Computed values

Crystal; Space group; Theory; Theoretical E_gap [eV]
Sr2ThTiO6; P21/c; HSE; 4.65
ordered Cs0.5Na0.5Sb; C2221; HSEsol; 0.49